Calculated properties

intermediate in the aqueous oxidation of the Ge-Ge bond of Ge(OGeH3)2(GeH3)-GeH3 (a cluster model of germanium under its native oxide) by peracetic acid, 3 further explicit waters, etchant at 1 mol/L, multistep oxidation; at this point: adduct by B3LYP-D4/C-PCM → Ge–Ge_LG distance (LG: leaving group) 2.450 Å
intermediate in the aqueous oxidation of the Ge-Ge bond of Ge(OGeH3)3-GeH3 (a cluster model of germanium under its native oxide) by HO2⁻, 3 further explicit waters, etchant at 1 mol/L, multistep oxidation; at this point: adduct by B3LYP-D4/C-PCM → Ge–Ge_LG distance (LG: leaving group) 2.448 Å
first intermediate in the aqueous cleavage of the Ge-Ge bond of Ge(OH)F2-GeH3 (a cluster model of germanium) by water, 3 further explicit waters, in pure water, associative path; at this point: adduct by B3LYP-D4/C-PCM → Ge–Ge_LG distance (LG: leaving group) 2.434 Å
the first intermediate in the aqueous oxidation of the Ge-Ge bond of GeH(GeH3)(OH)-GeH3 (a cluster model of germanium) by H2O2 with HCl, 3 further explicit waters, etchant at 1 mol/L, its parts already together, multistep oxidation; at this point: adduct by B3LYP-D4/C-PCM → Ge–Ge_LG distance (LG: leaving group) 2.444 Å